Calculated properties

Task: estimate the DFT (PBE) result for orthorhombic Hf2TiS6 [Immm].
Answer: theoretical density 5.711 g/cc, nearest-neighbor distance averaged over all atoms 2.588 Å, cell length a 4.590 Å, lattice constant b 6.188 Å, c-axis length 12.23 Å and average nearest-neighbor distance at the 10-coordinate S site 2.915 Å

Q: What does DFT (PBE) give for MgZnGe2O4 [Pm] (Pm order with 50% unlike pairs)?
A: The computed energy gap is 2.0 eV.